We ran HSE06 on MnPtF<sub>6</sub> (R-3, #148) and found that its computed VBM–CBM gap is 3.06 eV.
We ran r2SCANh on AlOF (Pmn2<sub>1</sub>, #31) and found that its computed VBM–CBM gap is 6.42 eV.
When YOCl (Pmmn, #59) is calculated with HSE06+D3, the computed VBM–CBM gap is 6.44 eV.
When Mg<sub>2</sub>ScAlTe<sub>5</sub> (P3m1, #156) is calculated with r2SCAN+rVV10, the computed VBM–CBM gap is 0.07 eV.
When LaAc<sub>3</sub>Fe<sub>4</sub>O<sub>12</sub> (Im-3m, #229) is calculated with HSE06, the computed VBM–CBM gap is 3.64 eV.
We ran HSE06 on K<sub>3</sub>AgO<sub>2</sub> (P4<sub>2</sub>/mcm, #132) and found that its computed VBM–CBM gap is 2.92 eV.
We ran PBE on K<sub>4</sub>CdP<sub>2</sub> (R-3m, #166) and found that its computed VBM–CBM gap is 0.82 eV.
When Si<sub>2</sub>O<sub>3</sub>(OH)<sub>2</sub>·2H<sub>2</sub>O (Pna2<sub>1</sub>, #33) is calculated with r2SCAN+rVV10, the computed VBM–CBM gap is 6.04 eV.
When LuYCl<sub>6</sub> (P-6, #174) is calculated with HSE06, the computed VBM–CBM gap is 5.25 eV.
When Li3LaI3Br3 (P1) is calculated with r2SCAN+rVV10, the computed VBM–CBM gap is 3.38 eV.
When RbPF<sub>6</sub> (R-3, #148) is calculated with DD-RSH-CAM with spin-orbit coupling, the computed VBM–CBM gap is 15.34 eV.
We ran HSE06 on Tl<sub>4</sub>CdTe<sub>3</sub> (Iba2, #45) and found that its computed VBM–CBM gap is 0.61 eV.